Relaxed structures from a DFT study of H at the coincidence interface of Ir(111) with β-Si3N4(0001)

They can include metastable forms and reference structures, such as a clean host or a free molecule. Learned potentials proposed many of the starting structures, and made any amorphous part.

A slab (HIr125N96Si72), relaxed in r2SCAN with the first 67 atoms held:
294
Lattice="13.5935 0 0 -6.7967 11.7723 0 0 0 34.08" pbc="T T F"
N 4.512 0.007 15.265
N 11.263 1.143 15.309
N 2.021 1.412 15.267
N 6.974 1.462 15.267
Si 5.238 1.579 15.294
N 4.63 4.959 15.343
N 0.153 5.286 15.309
N 8.916 5.365 15.309
N -2.256 8.92 15.267
N 1.944 9.202 15.343
N 6.962 9.406 15.343
Si -1.286 10.365 15.294
Si -4.009 11.622 15.294
Si -1.24 2.526 15.41
Si 9.57 3.73 15.41
Si -1.59 5.539 15.41
Si 5.612 6.444 15.424
Si 2.74 7.608 15.424
Si 5.184 9.514 15.424
N 11.308 3.931 15.517
N 4.512 7.856 15.495
Si 10.638 0.276 16.682
Si 7.883 1.437 16.733
Si 1.588 2.211 16.733
N 4.718 2.366 16.71
N 2.419 3.825 16.675
Si 4.221 4.007 16.731
Si 1.216 5.178 16.682
Si 8.479 6.34 16.682
N 6.784 6.451 16.665
N 2.16 6.59 16.665
N -4.545 8.058 16.675
Si -2.731 8.146 16.733
Si 7.99 9.528 16.731
Si 1.325 10.032 16.731
N -0.345 10.422 16.71
N 4.593 10.525 16.665
N -4.431 10.778 16.71
N 2.068 11.683 16.675
N -0.155 2.509 16.801
N 9.012 2.798 16.801
N -2.118 6.487 16.801
Ir 4.514 1.592 18.641
Ir 10.074 1.666 18.585
Ir 0.295 3.995 18.585
Ir 9.963 6.134 18.585
Ir -3.658 10.989 18.641
Ir -0.913 10.986 18.641
Ir -0.835 1.588 18.661
Ir 8.554 3.848 18.661
Ir 7.115 6.255 18.73
Ir -0.98 6.359 18.661
Ir 1.825 6.401 18.73
Ir 4.596 10.91 18.73
Ir 11.308 3.931 18.84
Ir 3.032 3.961 18.783
Ir 5.827 3.951 18.783
Ir 8.624 8.521 18.783
Ir 0.473 8.669 18.783
Ir 7.236 10.947 18.783
Ir 1.879 11.084 18.783
Ir 1.815 1.53 18.889
Ir 7.179 1.582 18.889
Ir 4.49 6.31 18.857
Ir 3.184 8.647 18.857
Ir 5.862 8.61 18.857
Ir -2.255 8.682 18.889
N 4.512 0.007 6.501
N 11.309 3.932 6.519
N 4.512 7.856 6.519
N 11.292 1.085 6.721
N 2.058 1.45 6.713
N 6.988 1.412 6.713
N 4.492 5.014 6.718
N 0.189 5.34 6.721
N 8.852 5.37 6.721
N -2.307 8.933 6.714
N 2.061 9.293 6.718
N 6.983 9.259 6.718
Si 2.811 0.054 6.941
Si 5.403 1.457 6.941
Si -1.474 10.283 6.941
Si 12.12 2.436 6.957
Si 9.609 3.977 6.957
Si -1.395 5.381 6.957
Si 5.325 6.362 6.956
Si 2.812 7.899 6.956
Si 5.399 9.306 6.956
N 9.045 0.006 8.084
Si 10.8 0.193 8.062
Si 8.006 1.433 8.055
Si 1.53 2.321 8.055
N 4.71 2.466 8.139
N 2.247 3.933 8.084
Si 4.002 4.121 8.058
Si 1.207 5.36 8.062
Si 8.326 6.241 8.062
N 9.041 7.855 8.084
Si -2.797 8.041 8.055
Si 8.002 9.281 8.058
Si 1.533 10.165 8.058
N -0.255 10.38 8.139
N -4.512 10.722 8.139
N -0.256 2.537 8.156
N 9.087 2.872 8.156
N -2.091 6.386 8.156
N 6.541 6.459 8.157
N 2.288 6.797 8.157
N 4.707 10.311 8.157
N 4.512 0.007 9.528
N 11.335 1.014 9.581
N 1.973 1.447 9.571
N 7.029 1.486 9.571
Si 5.262 1.638 9.603
Si -1.248 2.469 9.625
Si 9.524 3.765 9.625
N 11.309 3.932 9.559
N 4.535 4.943 9.579
N 0.229 5.413 9.581
N 8.769 5.367 9.581
Si -1.536 5.561 9.624
Si 5.549 6.394 9.624
Si 2.728 7.689 9.624
N 4.512 7.856 9.558
N -2.262 8.861 9.571
N 1.978 9.292 9.579
N 7.023 9.332 9.578
Si 5.26 9.484 9.624
Si -1.247 10.315 9.603
Si -4.072 11.614 9.603
N 9.046 0.005 11.026
Si 10.808 0.187 11.015
Si 8.008 1.441 11.005
Si 1.522 2.319 11.005
N -0.25 2.49 11.048
N 4.749 2.501 11.02
N 9.043 2.89 11.048
N 2.247 3.935 11.026
Si 4.01 4.12 11.015
Si 1.208 5.37 11.015
Si 8.316 6.237 11.015
N -2.053 6.414 11.048
N 6.546 6.411 11.046
N 2.244 6.816 11.046
N 9.04 7.854 11.026
Si -2.792 8.035 11.005
Si 7.998 9.288 11.015
Si 1.528 10.158 11.015
N -0.244 10.328 11.02
N 4.746 10.34 11.046
N -4.563 10.738 11.02
N 4.512 0.007 12.428
N 2 1.444 12.444
N 7.012 1.465 12.444
N -2.273 8.886 12.444
N 11.325 1.044 12.458
Si 5.238 1.629 12.451
Si -1.246 2.493 12.494
Si 9.543 3.751 12.494
N 11.309 3.931 12.507
N 4.529 4.974 12.465
N 0.208 5.39 12.458
N 8.799 5.361 12.458
Si -1.558 5.551 12.494
Si 5.557 6.423 12.495
Si 2.749 7.667 12.495
N 4.512 7.856 12.501
N 2.008 9.281 12.465
N 6.999 9.311 12.465
Si 5.23 9.477 12.495
Si -1.244 10.34 12.451
Si -4.052 11.598 12.451
Si 10.815 0.194 13.895
Si 8.011 1.446 13.879
Si 1.517 2.318 13.879
N -0.255 2.484 13.935
N 4.743 2.499 13.879
N 9.041 2.897 13.935
N 2.251 3.941 13.936
Si 4.031 4.121 13.905
Si 1.199 5.372 13.895
Si 8.319 6.228 13.895
N -2.047 6.413 13.935
N 6.559 6.425 13.922
N 2.25 6.797 13.922
N 9.033 7.855 13.936
Si -2.789 8.03 13.879
Si 7.987 9.307 13.905
Si 1.518 10.139 13.905
N -0.243 10.334 13.878
N 4.727 10.344 13.922
N -4.558 10.734 13.878
N 2.252 11.771 13.936
Ir 11.317 0.819 20.842
Ir 0.403 5.488 20.844
Ir 8.612 5.475 20.842
Ir 3.197 0.763 20.949
Ir 0.423 0.786 20.997
Ir 5.829 0.762 20.952
Ir 8.602 0.817 21.021
Ir -0.929 3.137 21.001
Ir 1.76 3.138 21.018
Ir 4.485 3.137 20.957
Ir 9.948 3.147 21.006
Ir 7.237 3.155 20.994
Ir -2.279 5.496 21.004
Ir 3.112 5.494 20.971
Ir 5.868 5.467 20.983
Ir -3.623 7.823 21.019
Ir -0.919 7.839 20.997
Ir 7.251 7.819 20.973
Ir 1.772 7.871 20.983
Ir 4.512 7.851 21.019
Ir -4.984 10.187 20.952
Ir 0.443 10.232 20.955
Ir 3.171 10.243 20.972
Ir 5.899 10.218 20.984
Ir -2.286 10.257 20.953
Ir 1.79 -0.001 23.197
Ir 4.511 0.004 23.216
Ir 7.23 0.009 23.178
Ir 9.956 -0.001 23.188
Ir 0.423 2.35 23.205
Ir 3.157 2.357 23.167
Ir 5.87 2.362 23.2
Ir 8.592 2.371 23.207
Ir 11.298 2.354 23.175
Ir -0.918 4.708 23.183
Ir 1.794 4.72 23.189
Ir 4.499 4.707 23.19
Ir 7.221 4.723 23.198
Ir 9.949 4.719 23.188
Ir -2.274 7.059 23.204
Ir 0.45 7.069 23.195
Ir 3.143 7.075 23.193
Ir 5.869 7.054 23.196
Ir 8.583 7.062 23.193
Ir -3.639 9.419 23.177
Ir -0.92 9.42 23.195
Ir 1.795 9.435 23.185
Ir 4.527 9.426 23.193
Ir 7.244 9.405 23.174
Ir 5.868 11.763 23.197
Ir 1.786 1.567 25.412
Ir 4.5 1.57 25.393
Ir 7.228 1.577 25.411
Ir 9.959 1.578 25.395
Ir 12.673 1.569 25.409
Ir 0.428 3.923 25.39
Ir 3.139 3.921 25.399
Ir 5.87 3.929 25.401
Ir 8.591 3.932 25.403
Ir 11.313 3.923 25.409
Ir -0.92 6.28 25.401
Ir 1.789 6.28 25.402
Ir 4.511 6.282 25.401
Ir 7.236 6.28 25.404
Ir 9.954 6.277 25.392
Ir -2.28 8.638 25.41
Ir 0.436 8.636 25.4
Ir 3.155 8.64 25.399
Ir 5.877 8.641 25.406
Ir 8.595 8.634 25.398
Ir -3.644 10.991 25.389
Ir -0.925 10.998 25.388
Ir 1.798 11.001 25.392
Ir 4.519 11.001 25.402
Ir 7.23 10.996 25.403
Ir 3.167 0.785 27.573
Ir 5.872 0.785 27.575
Ir 8.587 0.793 27.573
Ir 11.293 0.785 27.573
Ir 1.794 3.148 27.569
Ir 4.515 3.146 27.561
Ir 7.228 3.142 27.578
Ir 9.952 3.146 27.578
Ir -0.933 3.154 27.572
Ir -2.285 5.493 27.576
Ir 0.439 5.497 27.573
Ir 3.151 5.5 27.568
Ir 5.872 5.493 27.575
Ir 8.591 5.5 27.574
Ir -3.636 7.847 27.572
Ir 4.511 7.849 27.575
Ir 7.232 7.846 27.569
Ir -0.926 7.855 27.577
Ir 1.79 7.852 27.573
Ir -5 10.197 27.557
Ir -2.283 10.208 27.576
Ir 0.437 10.204 27.557
Ir 3.154 10.207 27.567
Ir 5.869 10.199 27.571
Ir 0.435 0.787 27.669
H 0.427 0.774 29.252

A slab (HIr125N96Si72, net moment 1 μB), relaxed in r2SCAN with the first 67 atoms held:
294
Lattice="13.5935 0 0 -6.7967 11.7723 0 0 0 34.08" pbc="T T F"
N 4.512 0.007 15.265
N 11.263 1.143 15.309
N 2.021 1.412 15.267
N 6.974 1.462 15.267
Si 5.238 1.579 15.294
N 4.63 4.959 15.343
N 0.153 5.286 15.309
N 8.916 5.365 15.309
N -2.256 8.92 15.267
N 1.944 9.202 15.343
N 6.962 9.406 15.343
Si -1.286 10.365 15.294
Si -4.009 11.622 15.294
Si -1.24 2.526 15.41
Si 9.57 3.73 15.41
Si -1.59 5.539 15.41
Si 5.612 6.444 15.424
Si 2.74 7.608 15.424
Si 5.184 9.514 15.424
N 11.308 3.931 15.517
N 4.512 7.856 15.495
Si 10.638 0.276 16.682
Si 7.883 1.437 16.733
Si 1.588 2.211 16.733
N 4.718 2.366 16.71
N 2.419 3.825 16.675
Si 4.221 4.007 16.731
Si 1.216 5.178 16.682
Si 8.479 6.34 16.682
N 6.784 6.451 16.665
N 2.16 6.59 16.665
N -4.545 8.058 16.675
Si -2.731 8.146 16.733
Si 7.99 9.528 16.731
Si 1.325 10.032 16.731
N -0.345 10.422 16.71
N 4.593 10.525 16.665
N -4.431 10.778 16.71
N 2.068 11.683 16.675
N -0.155 2.509 16.801
N 9.012 2.798 16.801
N -2.118 6.487 16.801
Ir 4.514 1.592 18.641
Ir 10.074 1.666 18.585
Ir 0.295 3.995 18.585
Ir 9.963 6.134 18.585
Ir -3.658 10.989 18.641
Ir -0.913 10.986 18.641
Ir -0.835 1.588 18.661
Ir 8.554 3.848 18.661
Ir 7.115 6.255 18.73
Ir -0.98 6.359 18.661
Ir 1.825 6.401 18.73
Ir 4.596 10.91 18.73
Ir 11.308 3.931 18.84
Ir 3.032 3.961 18.783
Ir 5.827 3.951 18.783
Ir 8.624 8.521 18.783
Ir 0.473 8.669 18.783
Ir 7.236 10.947 18.783
Ir 1.879 11.084 18.783
Ir 1.815 1.53 18.889
Ir 7.179 1.582 18.889
Ir 4.49 6.31 18.857
Ir 3.184 8.647 18.857
Ir 5.862 8.61 18.857
Ir -2.255 8.682 18.889
H -2.823 8.765 5.918
N 4.502 0.01 6.512
N 11.308 3.922 6.525
N 4.524 7.847 6.518
Si -1.2 10.307 6.643
N 11.287 1.077 6.721
N 2.031 1.435 6.723
N 6.975 1.407 6.723
N 4.487 5.009 6.718
N 0.185 5.341 6.729
N 8.863 5.367 6.716
N -2.264 8.932 6.748
N 2.092 9.292 6.723
N 6.988 9.26 6.715
Si 5.383 1.443 6.939
Si 2.837 0.069 6.971
Si 12.12 2.424 6.962
Si 9.606 3.966 6.959
Si -1.397 5.364 6.975
Si 5.326 6.352 6.955
Si 2.824 7.889 6.958
Si 5.403 9.301 6.957
Si 10.794 0.186 8.064
Si 7.997 1.421 8.056
Si 1.527 2.313 8.06
N 4.708 2.467 8.143
N 2.243 3.929 8.088
Si 4 4.113 8.06
Si 1.21 5.356 8.068
Si 8.32 6.23 8.059
N 9.04 7.852 8.058
Si -2.813 8.023 8.117
Si 7.997 9.293 8.062
Si 1.527 10.152 8.059
N -0.254 10.315 8.12
N -4.502 10.711 8.145
N 2.245 11.771 8.088
N -0.261 2.536 8.163
N 9.081 2.868 8.158
N -2.093 6.383 8.168
N 6.543 6.45 8.156
N 2.291 6.791 8.16
N 4.715 10.307 8.158
N 4.513 0.012 9.529
N 11.331 1.011 9.582
N 1.972 1.441 9.577
N 7.026 1.479 9.574
Si 5.26 1.637 9.602
Si -1.251 2.463 9.629
Si 9.521 3.76 9.625
N 11.307 3.929 9.563
N 4.533 4.941 9.579
N 0.229 5.41 9.586
N 8.77 5.367 9.578
Si -1.533 5.553 9.637
Si 5.548 6.389 9.625
Si 2.73 7.686 9.626
N 4.515 7.851 9.557
N -2.266 8.864 9.563
N 1.987 9.287 9.582
N 7.024 9.327 9.58
Si 5.259 9.481 9.626
Si -1.242 10.322 9.553
Si -4.064 11.609 9.607
N 9.044 0.001 11.028
Si 10.805 0.183 11.017
Si 8.006 1.436 11.006
Si 1.522 2.315 11.007
N 4.75 2.502 11.022
N 9.041 2.889 11.049
N 2.247 3.933 11.028
Si 4.01 4.118 11.017
Si 1.211 5.368 11.019
Si 8.316 6.235 11.015
N 6.547 6.409 11.046
N 2.246 6.812 11.048
N 9.042 7.853 11.016
Si -2.789 8.036 11.009
Si 7.999 9.289 11.017
Si 1.52 10.153 11.011
N -0.252 10.324 11
N 4.748 10.338 11.047
N -4.559 10.734 11.023
N -0.252 2.488 11.05
N -2.052 6.416 11.052
N 4.512 0.008 12.428
N 1.999 1.442 12.447
N 7.011 1.463 12.446
N -2.273 8.888 12.442
Si -1.241 10.343 12.437
N 11.323 1.042 12.459
Si 5.238 1.629 12.451
Si -1.247 2.491 12.495
Si 9.543 3.75 12.494
N 11.308 3.931 12.508
N 4.529 4.974 12.465
N 0.208 5.389 12.46
N 8.8 5.361 12.457
Si -1.557 5.55 12.498
Si 5.556 6.422 12.495
Si 2.748 7.667 12.495
N 4.512 7.855 12.5
N 2.003 9.279 12.463
N 7 9.309 12.465
Si 5.23 9.475 12.496
Si -4.051 11.597 12.453
Si 10.814 0.193 13.895
Si 8.011 1.445 13.879
Si 1.517 2.318 13.879
N -0.255 2.484 13.936
N 4.743 2.499 13.879
N 9.04 2.897 13.935
N 2.251 3.94 13.937
Si 4.032 4.12 13.905
Si 1.2 5.372 13.896
Si 8.319 6.228 13.894
N -2.046 6.414 13.936
N 6.56 6.425 13.921
N 2.25 6.797 13.922
N 9.033 7.855 13.933
Si -2.788 8.032 13.878
Si 7.987 9.307 13.906
Si 1.515 10.138 13.903
N -0.245 10.333 13.873
N 4.727 10.343 13.921
N -4.558 10.733 13.879
N 2.252 11.77 13.937
Ir 11.317 0.819 20.843
Ir 0.403 5.488 20.844
Ir 8.612 5.475 20.844
Ir 0.422 0.787 20.996
Ir 3.198 0.764 20.951
Ir 5.829 0.762 20.952
Ir 8.602 0.817 21.021
Ir -0.931 3.138 21.004
Ir 1.762 3.138 21.019
Ir 4.485 3.136 20.956
Ir 9.948 3.147 21.004
Ir 7.238 3.155 20.995
Ir -2.279 5.496 21.003
Ir 3.112 5.493 20.971
Ir 5.866 5.467 20.984
Ir -3.624 7.824 21.019
Ir -0.919 7.839 20.997
Ir 7.252 7.818 20.971
Ir 1.772 7.871 20.983
Ir 4.512 7.851 21.02
Ir -4.985 10.185 20.954
Ir 0.443 10.232 20.955
Ir 3.17 10.242 20.972
Ir 5.899 10.217 20.985
Ir -2.286 10.257 20.953
Ir 1.79 0 23.196
Ir 4.512 0.003 23.216
Ir 7.23 0.009 23.179
Ir 9.955 -0.001 23.189
Ir 0.422 2.351 23.202
Ir 3.149 2.354 23.179
Ir 5.869 2.363 23.197
Ir 8.591 2.372 23.204
Ir 11.303 2.352 23.187
Ir -0.918 4.71 23.184
Ir 1.793 4.722 23.189
Ir 4.499 4.707 23.186
Ir 7.221 4.724 23.196
Ir 9.948 4.72 23.185
Ir -2.273 7.059 23.203
Ir 0.449 7.069 23.196
Ir 3.142 7.075 23.193
Ir 5.869 7.054 23.193
Ir 8.582 7.062 23.19
Ir -3.638 9.418 23.178
Ir -0.92 9.421 23.196
Ir 1.795 9.436 23.186
Ir 4.526 9.426 23.194
Ir 7.243 9.414 23.186
Ir 5.867 11.762 23.195
Ir 1.791 1.57 25.412
Ir 4.506 1.572 25.39
Ir 7.227 1.578 25.413
Ir 9.952 1.58 25.392
Ir 12.665 1.572 25.403
Ir 0.427 3.929 25.391
Ir 3.143 3.927 25.394
Ir 5.871 3.93 25.4
Ir 8.589 3.933 25.403
Ir 11.309 3.928 25.403
Ir -0.921 6.281 25.403
Ir 1.788 6.282 25.404
Ir 4.51 6.282 25.403
Ir 7.235 6.279 25.404
Ir 9.953 6.277 25.393
Ir -2.28 8.638 25.412
Ir 0.435 8.637 25.4
Ir 3.154 8.639 25.401
Ir 5.874 8.636 25.402
Ir 8.597 8.629 25.395
Ir -3.639 10.988 25.39
Ir -0.924 10.999 25.39
Ir 1.797 11.002 25.395
Ir 4.514 10.998 25.404
Ir 7.23 10.991 25.4
Ir 0.436 0.785 27.582
Ir 3.156 0.786 27.575
Ir 5.869 0.786 27.576
Ir 8.59 0.795 27.574
Ir 11.304 0.787 27.575
Ir -0.929 3.146 27.576
Ir 1.787 3.139 27.572
Ir 4.513 3.146 27.56
Ir 7.228 3.143 27.579
Ir 9.953 3.146 27.577
Ir -2.284 5.491 27.577
Ir 0.438 5.495 27.576
Ir 3.149 5.498 27.569
Ir 5.871 5.494 27.576
Ir 8.591 5.501 27.576
Ir -3.638 7.85 27.573
Ir 7.231 7.848 27.569
Ir -0.926 7.855 27.579
Ir 1.79 7.852 27.575
Ir 4.512 7.852 27.576
Ir -5.007 10.206 27.56
Ir -2.285 10.209 27.577
Ir 0.437 10.205 27.559
Ir 3.155 10.209 27.568
Ir 5.876 10.21 27.575
